First-principles data

SiO<sub>2</sub>(101) (α-cristobalite, 4.9 single silanols/nm²), band of the skeletal bend at CH bonded to two C and O (mixed with the skeletal bend at Hf bonded to five O; the lower in wavenumber of 2 such; one mode per cell) at the reacting site after the step O-H* + Hf(OiPr)4 → O-Hf(OiPr)3* + iPrOH, 1.6 nm² surface cell
functional: PBEsol
remark: not checked against measurements; another conformer than in r2SCAN+rVV10; the product may have lower forms; rough, from few k-points
infrared intensity per cell, sum of the two in-plane polarizations: 8.6 km/mol